Simulation summary

| Formula | Symmetry | Case | Method | Remark | Result |
|---|---|---|---|---|---|
| OH⁻-induced splitting of the Ge–N bond in the oxidized germanium nitride surface model GeF3-NHGe(OH)3 under aqueous conditions | - | extra explicit waters: 3, etchant: 1 M, mechanism: associative | PBE0-D3(BJ)/SMD//B3LYP-D4 | this method missed its lab check | Gibbs energy of the reactant complex relative to the separated reactants (25 °C) -11.1 kJ/mol; Gibbs energy of the first intermediate relative to the separated reactants (adduct, 25 °C) -39.4 kJ/mol; Gibbs energy of the second intermediate relative to the separated reactants (adduct, 25 °C) -101.2 kJ/mol; Gibbs energy of the third intermediate relative to the separated reactants (adduct, 25 °C) -73.5 kJ/mol; Gibbs energy of the fourth transition state relative to the separated reactants (2 H transfers, 25 °C) -63.8 kJ/mol; Gibbs energy of the fourth intermediate relative to the separated reactants (adduct, 25 °C) -119.4 kJ/mol |
| amorphous In-Zn oxide (In:Zn = 1:5) | - | O atom (bonded to 1 In and 4 Zn at 2.01 to 2.31 Å), defect-free, quenched sample 5 | r2SCAN | such values missed their lab check; a learned potential made the glass | quadrupole coupling C_Q of ¹⁷O 2.44 MHz; field-gradient asymmetry η 0.79 |
| WCl6 adsorbed on bare monoclinic HfO2(-111) | - | coverage 0.76 per nm², reacted: split into WCl5 (on Hf and O) and Cl (on Hf), 1 W-Cl bond opened | r2SCAN+rVV10 | not checked against measurements; other products may be lower | reactive adsorption energy from the gas (negative if exothermic) -3.50 eV |
| 2H-tungsten diselenide | - | N_Se-N_Se associate, 2H polytype, at the measured lattice, charge 0, Cs symmetry, local vibrational mode: the 2nd highest of 8, shared by the defect's N and N | r2SCAN | - | isotope shift of the harmonic wavenumber (¹⁵N in place of ¹⁴N at both of the defect's N) -19.2 cm-1 |
| hydroxylated α-Al2O3(0001) slab carrying 15.3 bridging OH groups per square nanometer of surface | - | N atom (in a molecule with no bond to the surface; bonded to 2 N; accepting an H bond from O) of intact adsorbed benzotriazole, at a coverage of 0.73/nm² | PBEsol ΔSCF on r2SCAN+rVV10 geometries | not checked against measurements | core-level N 1s binding-energy shift (relative to N bonded to 2 N in gaseous benzotriazole) -1.28 eV |
| first intermediate in the aqueous cleavage of the Si-N bond of Si(NH2)(OH)2-N(SiH3)2 (a cluster model of silicon nitride) by HO2⁻ (keeping its O-O bond) | - | 3 further explicit waters, etchant at 1 mol/L, associative path; at this point: adduct | B3LYP-D4/C-PCM | - | Si-N distance (bond to the leaving group) 1.780 Å |
| gaseous Mo(cod)(CO)2 | - | name: dicarbonyl(1,5-cyclooctadiene)molybdenum | G0W0@ωB97X-D3(BJ)//ωB97X-D3(BJ) | not checked against measurements | binding energy of occupied level 25 (counted from the highest, with levels of like energy grouped) 26.0 eV; binding energy of occupied level 26 (counted from the highest, with levels of like energy grouped) 33.0 eV |
| ferroelectric LiNbO3 | R3c | Bi on Nb's site | r2SCAN | this charge state isn't settled | distance from the Bi atom to its nearest neighbour, O (charge +4) 2.01 Å; displacement of the Bi atom from the lattice site (charge +4) 0.16 Å |
| zinc telluride | - | point defect v_Te, N↑ − N↓ equivalent to 0 μB at q = +2 and 1 μB at q = +1 | DD-r2SCAN | one charge is never the lowest (negative U); one vibration describes it poorly; from an extrapolated curve; such barriers missed their lab check, and real ones can be far lower | classical capture barrier from the configuration-coordinate curves (electron capture at charge +2) 0.11 eV; classical capture barrier from the configuration-coordinate curves (hole capture at charge +1) 0.12 eV |
| [Pb(C2O4)2]²⁻ in aqueous solution | - | distorted pyramidal, with the ion at the apex, singlet, ligand bound by 4 carboxyl O; ligand, in any protonation state: oxalate | ωB97M-V/SMD//B3LYP-D4 with no outer waters | - | intrinsic atomic orbital charge on Pb 1.28 e; mean intrinsic atomic orbital charge per oxalate ligand -1.64 e |
| the reaction Ir(C2H4)2(acac)* → Ir(C2H4)(acac)* + C2H4* on Ir(211) precovered with 2.2 Si per nm² | - | 1.82 nm² cell, acac: acetylacetonate | harmonic transition-state theory on rev-vdW-DF2 | this method missed its lab check on clean surfaces' barriers; only an estimate, as no saddle converged; may be too fast, as any rise to the separated fragments isn't counted | log10 of the reaction probability per collision from the gas (300 °C) 0.0 |
| amorphous Ga-Zn oxide (Ga:Zn = 1:5) | - | O atom (of a hydroxyl; neighbours Zn at 2.01 Å (which has 4 O), Zn at 2.03 Å (4 O), Zn at 2.07 Å (4 O); H at 0.968 Å; 0.97 Å from the defect) at interstitial H (charge +1; as a hydroxyl; nearest metals Zn at 2.3 Å, Zn at 2.5 Å, Zn at 2.5 Å, Zn at 2.6 Å and Zn at 2.7 Å) | r2SCAN | such values missed their lab check; a learned potential made the glass | quadrupole coupling C_Q of ¹⁷O -6.21 MHz; field-gradient asymmetry η 0.12 |